Simulation summary

A C atom (in C3MnO3; bonded to O and Mn; one of 3 alike) of the adsorbed product of the step O-H* + Mn(MeCp)(CO)3 → O-Mn(CO)3* + MeCpH on α-cristobalite SiO₂(101) slab with single (Q3) silanols at a coverage of 4.9 nm⁻² (surface coverage 0.61 nm⁻²) was studied in PBEsol ΔSCF on r2SCAN+rVV10 geometries (remark: its lab check passed, but had no case like this; the product may have lower forms; less sure, as electrons probably drifted into a level that the hole pulls down), where its EB(C 1s) (adsorbate-free surface E_vac = 0, calibrated to one experimental line) equals 292.67 eV. Within HSE06 ΔSCF on r2SCAN+rVV10 geometries, a C atom (in CF; bonded to F, and to O and Hf of the surface) of reacted CF2 (split into CF (on Hf and O) and F (on Hf)) on clean m-HfO₂(1̄11) (surface coverage 0.76 nm⁻²) (remark: its lab check passed, but had no case like this; other products may be lower; less sure, as electrons probably drifted into a level that the hole pulls down) is found to have an EB(C 1s) (adsorbate-free surface E_vac = 0, calibrated to one experimental line) of 294.05 eV. A C atom (in C2H6Ga; bonded to 3 H and Ga; one of 2 alike) of reacted GaMe3 (split into C2H6Ga (on O) and CH3O (with O from the slab, with no bond to the surface)) on bare Cu₂O (111) substrate (surface coverage 0.81 nm⁻²) was studied in HSE06 ΔSCF on r2SCAN+rVV10 geometries (remark: its lab check passed, but had no case like this; another termination may be more stable; the surface is metastable, as it has a lower form; includes a rearrangement of the slab; other products may be lower), where its EB(C 1s) (adsorbate-free surface E_vac = 0, calibrated to one experimental line) equals 288.74 eV. Within HSE06 ΔSCF on r2SCAN+rVV10 geometries, a C atom (bonded to 3 H and N; one of 8 alike) of intact adsorbed Hf(NMe2)4 on OH/H-terminated AlN(101̄0) (one OH on each top-layer Al, one H on each top-layer N) (surface coverage 1.08 nm⁻²) (remark: its lab check passed, but had no case like this; the surface is metastable, as it has a lower form; at best metastable, as a reacted form is lower) is found to have an EB(C 1s) (adsorbate-free surface E_vac = 0, calibrated to one experimental line) of 289.98 eV. Within r2SCAN ΔSCF on r2SCAN+rVV10 geometries, a C atom (in a molecule with no bond to the surface; bonded to 3 H and N; one of 6 alike) of intact adsorbed ZrCp(NMe2)3 on Si₃N₄(0001) (β phase, NH₂: 6.0 nm⁻², NH: 6.0 nm⁻²) (surface coverage 0.67 nm⁻²) (remark: its lab check passed, but had no case like this) is found to have an EB(C 1s) (adsorbate-free surface E_vac = 0, calibrated to one experimental line) of 289.80 eV. A C atom (in C6H17N2OZr; bonded to 2 H, N and C; one of 2 alike) of the adsorbed product of the step O-Zr(NEtMe)3* + H2O → O-Zr(NEtMe)2(OH)* + HNEtMe (earlier: Zr(NEtMe)4 binds at O-H and loses NEtMe as HNEtMe) on hydroxylated (0001) surface of hexagonal La₂O₃ with 10.0 OH groups per nm² (surface coverage 0.83 nm⁻²) was studied in PBEsol ΔSCF on r2SCAN+rVV10 geometries (remark: its lab check passed, but had no case like this; one of several forms of this termination; the surface is metastable, as it has a lower form; the product may have lower forms; a little less sure, as it converged slowly), where its EB(C 1s) (adsorbate-free surface E_vac = 0, calibrated to one experimental line) equals 289.44 eV. A C atom (bonded to 2 F, and to 2 Ru of the surface) of intact adsorbed CF2 on O-precovered Ru(0001) (0.25 ML, hcp sites, 2×2) (surface coverage 0.99 nm⁻²) was studied in PBEsol ΔSCF on r2SCAN+rVV10 geometries (remark: its lab check passed, but had no case like this; at best metastable, as a reacted form is lower), where its BE(C 1s) relative to the Fermi edge with single-line experimental calibration equals 286.92 eV. Within r2SCAN ΔSCF on r2SCAN+rVV10 geometries, a C atom (bonded to 2 H, C and Ru) of intact adsorbed RuCpEt(CO)2 on hydroxylated monoclinic ZrO2(-111), with 4.5 bridging OH per nm² (coverage 0.75 per nm²) (remark: its lab check passed, but had no case like this) is found to have an EB(C 1s) (adsorbate-free surface E_vac = 0, calibrated to one experimental line) of 289.30 eV. Within r2SCAN ΔSCF on r2SCAN+rVV10 geometries, a C atom (bonded to O and 2 C) of intact adsorbed hexafluoroacetylacetone (enol) on bare anatase TiO2(101) (coverage 0.86 per nm²) (remark: its lab check passed, but had no case like this; at best metastable, as a reacted form is lower) is found to have an EB(C 1s) (adsorbate-free surface E_vac = 0, calibrated to one experimental line) of 291.96 eV. Within PBEsol ΔSCF on r2SCAN+rVV10 geometries, a C atom (in CO; bonded to O, and to 2 Pt of the surface) of the adsorbed product of the step CoCp(CO)2 → Co(C5H5)(CO)* + CO* on bare Pt(111) (coverage 0.94 per nm²) (remark: its lab check passed, but had no case like this; not fully relaxed in its magnetic state; the product may have lower forms) is found to have a BE(C 1s) relative to the Fermi edge with single-line experimental calibration of 286.15 eV. Within RPBE ΔSCF on r2SCAN+rVV10 geometries, a C atom (bonded to H and 2 C, and to Mo of the surface; C-C 1.43 to 1.47 Å, C-surface Mo 2.49 Å; one of 3 alike) of intact adsorbed SiPh(OMe)3 on pristine molybdenum (110) substrate (surface coverage 0.65 nm⁻²) (remark: its lab check passed, but had no case like this) is found to have a BE(C 1s) relative to the Fermi edge with single-line experimental calibration of 284.68 eV. A C atom (bonded to 3 H and N; one of 2 alike) of intact adsorbed SiMe3(NMe2) on bare InP (110) substrate (surface coverage 0.68 nm⁻²) was studied in r2SCAN ΔSCF on r2SCAN+rVV10 geometries (remark: its lab check passed, but had no case like this), where its EB(C 1s) (adsorbate-free surface E_vac = 0, calibrated to one experimental line) equals 290.56 eV. Within r2SCAN ΔSCF on r2SCAN+rVV10 geometries, a C atom (in C2H5Zn; bonded to 2 H, C and Zn) of reacted ZnEt2 (split into C2H5Zn (on Ge) and C2H5 (on Si)) on uncovered (100) face of Si₀.₅Ge₀.₅, reconstructed into asymmetric dimers with primitive (2×2) periodicity (surface coverage 0.82 nm⁻²) (remark: its lab check passed, but had no case like this; one random arrangement of the alloy; other products may be lower) is found to have an EB(C 1s) (adsorbate-free surface E_vac = 0, calibrated to one experimental line) of 288.79 eV. A C atom (bonded to 3 H and S) of intact adsorbed MeSH on clean (100) facet of the cubic polymorph of TaN (distorted structure) (surface coverage 0.65 nm⁻²) was studied in RPBE ΔSCF on r2SCAN+rVV10 geometries (remark: its lab check passed, but had no case like this; the thin slab distorts; the surface is metastable, as it has a lower form; the slab is probably too thin, so it may be 0.4 eV off), where its BE(C 1s) relative to the Fermi edge with single-line experimental calibration equals 286.07 eV. Within r2SCAN ΔSCF on r2SCAN+rVV10 geometries, a C atom (bonded to 3 H and N; one of 4 alike) of intact adsorbed SiMe2(NMe2)2 on wurtzite ZnO(101̄0) fluorinated to 11.9 F/nm² (surface coverage 0.75 nm⁻²) (remark: its lab check passed, but had no case like this; the surface is metastable, as it has a lower form; a bond of the surface opens) is found to have an EB(C 1s) (adsorbate-free surface E_vac = 0, calibrated to one experimental line) of 291.87 eV. Within PBEsol ΔSCF on r2SCAN+rVV10 geometries, a C atom (bonded to 2 H, C and Ru) of intact adsorbed RuCpEt(CO)2 on bare TiN (100) substrate (surface coverage 0.86 nm⁻²) (remark: its lab check passed, but had no case like this) is found to have a BE(C 1s) relative to the Fermi edge with single-line experimental calibration of 284.59 eV. A C atom (in C4H10AlO; bonded to H, O and 2 C) of the adsorbed product of the step AlMe2(OiPr) → AlMe(OiPr)* + Me* on pristine tungsten (110) substrate (surface coverage 0.88 nm⁻²) was studied in r2SCAN ΔSCF on r2SCAN+rVV10 geometries (remark: its lab check passed, but had no case like this; the product may have lower forms), where its BE(C 1s) relative to the Fermi edge with single-line experimental calibration equals 286.30 eV. A C atom (in a molecule with no bond to the surface; bonded to H and 2 N; C-N 1.33 to 1.34 Å) of intact adsorbed 1,2,4-triazole on (0001)-oriented α-Al₂O₃ with its surface hydroxylated to 15.3 bridging OH per nm² (surface coverage 0.73 nm⁻²) was studied in r2SCAN ΔSCF on r2SCAN+rVV10 geometries, where its EB(C 1s) (adsorbate-free surface E_vac = 0, calibrated to one experimental line) equals 291.27 eV. Within PBEsol ΔSCF on r2SCAN+rVV10 geometries, a C atom (in CH3; bonded to 3 H, and to C of the surface) of reacted AlMe2Cl (split into CH2AlCl (on C), CH3 (on C) and H (on C)) on clean, symmetrically dimerized (2×1) diamond(100) surface (surface coverage 0.99 nm⁻²) (remark: its lab check passed, but had no case like this; other products may be lower) is found to have an EB(C 1s) (adsorbate-free surface E_vac = 0, calibrated to one experimental line) of 290.34 eV and a C 1s BE shift from the substrate signal of -0.72 eV. Within r2SCAN ΔSCF on r2SCAN+rVV10 geometries, a C atom (in C2H6Al; bonded to 3 H and Al, and to Pd of the surface) of the adsorbed product of the step AlMe3 → AlMe2* + Me* on pristine palladium (111) substrate (surface coverage 0.95 nm⁻²) (remark: its lab check passed, but had no case like this; the product may have lower forms) is found to have a BE(C 1s) relative to the Fermi edge with single-line experimental calibration of 283.39 eV. Within r2SCAN ΔSCF on r2SCAN+rVV10 geometries, a C atom (in C2H6Al; bonded to 3 H and Al; C-Al 1.97 Å) of the adsorbed product of the step AlMe3 → AlMe2* + Me* on bare GaAs(110) (coverage 0.74 per nm²) (remark: its lab check passed, but had no case like this; the product may have lower forms) is found to have an EB(C 1s) (adsorbate-free surface E_vac = 0, calibrated to one experimental line) of 288.36 eV. Within PBEsol ΔSCF on r2SCAN+rVV10 geometries, a C atom (in CH3N; bonded to 3 H and N) of the adsorbed product of the step NMe2* → NMe* + CH3* (earlier: NMe2 is adsorbed alone) on pristine rhodium (111) substrate (surface coverage 1.01 nm⁻²) (remark: its lab check passed, but had no case like this; the product may have lower forms) is found to have a BE(C 1s) relative to the Fermi edge with single-line experimental calibration of 285.17 eV. Within HSE06 ΔSCF on r2SCAN+rVV10 geometries, a C atom (in a molecule with no bond to the surface; bonded to N and 2 C; C-N 1.37 Å, C-C 1.40 to 1.41 Å) of intact adsorbed benzotriazole on Si(100)-(2×1) with every dimer capped by one OH and one H, the OH groups aligned on one side of the row (surface coverage 0.85 nm⁻²) (remark: its lab check passed, but had no case like this; the surface is metastable, as it has a lower form) is found to have an EB(C 1s) (adsorbate-free surface E_vac = 0, calibrated to one experimental line) of 290.81 eV. A C atom (in C5H5Ru; bonded to H, 2 C and Ru; one of 5 alike) of the adsorbed product of the step RuCp2 → Ru(C5H5)* + C5H5* on pristine tantalum (110) substrate (surface coverage 0.81 nm⁻²) was studied in r2SCAN ΔSCF on r2SCAN+rVV10 geometries (remark: its lab check passed, but had no case like this; the product may have lower forms), where its BE(C 1s) relative to the Fermi edge with single-line experimental calibration equals 284.25 eV. A C atom (bonded to 3 H and N; one of 4 alike) of intact adsorbed Hf(NEtMe)4 on pristine NiSi(010) in the Pnma setting with b as the smallest lattice parameter (surface coverage 0.44 nm⁻²) was studied in RPBE ΔSCF on r2SCAN+rVV10 geometries (remark: its lab check passed, but had no case like this; the thin slab distorts; the surface is metastable, as it has a lower form; a charge-transfer final state, so the main line may lie higher), where its BE(C 1s) relative to the Fermi edge with single-line experimental calibration equals 286.32 eV. A C atom (bonded to N and 3 C; one of 2 alike) of intact adsorbed W(NtBu)2(NMe2)2 on bare MgO (100) substrate (surface coverage 0.57 nm⁻²) was studied in PBEsol ΔSCF on r2SCAN+rVV10 geometries (remark: its lab check passed, but had no case like this), where its EB(C 1s) (adsorbate-free surface E_vac = 0, calibrated to one experimental line) equals 290.82 eV. Within RPBE ΔSCF on r2SCAN+rVV10 geometries, a C atom (in CO; bonded to O, and to Al of the surface; one of 2 alike) of the adsorbed product of the step W(CO)5* → W(CO)4* + CO* (earlier: W(CO)6 dissociates at its bond to CO) on pristine aluminum (111) substrate (surface coverage 0.91 nm⁻²) (remark: its lab check passed, but had no case like this; the product may have lower forms) is found to have a BE(C 1s) relative to the Fermi edge with single-line experimental calibration of 285.59 eV. Within PBEsol ΔSCF on r2SCAN+rVV10 geometries, a C atom (in C8H24N4Ta; bonded to 3 H and N; one of 8 alike) of the adsorbed product of the step O-H* + Ta(NMe2)5 → O-Ta(NMe2)4* + HNMe2 on hydroxylated bixbyite In₂O₃(111) surface with 3.4 bridging OH groups per nm² (surface coverage 0.56 nm⁻²) (remark: its lab check passed, but had no case like this; the product may have lower forms) is found to have an EB(C 1s) (adsorbate-free surface E_vac = 0, calibrated to one experimental line) of 290.14 eV. A C atom (in C2H6Ga; bonded to 3 H and Ga; one of 2 alike) of reacted GaMe3 (split into C2H6Ga (on As) and CH3 (on Ga)) on bare In₀.₅Ga₀.₅As (110) substrate (surface coverage 0.69 nm⁻²) was studied in HSE06 ΔSCF on r2SCAN+rVV10 geometries (remark: its lab check passed, but had no case like this; the alloy is an ordered stand-in; other products may be lower), where its EB(C 1s) (adsorbate-free surface E_vac = 0, calibrated to one experimental line) equals 288.70 eV. A C atom (in C2H3O2; bonded to 3 H and C) of the adsorbed product of the step OH* + AcOH → OAc* + H2O on hydroxylated rutile SnO₂(110) with 4.7 terminal and 4.7 bridging OH per nm² (surface coverage 0.78 nm⁻²) was studied in HSE06 ΔSCF on r2SCAN+rVV10 geometries (remark: its lab check passed, but had no case like this; the product may have lower forms), where its EB(C 1s) (adsorbate-free surface E_vac = 0, calibrated to one experimental line) equals 290.31 eV.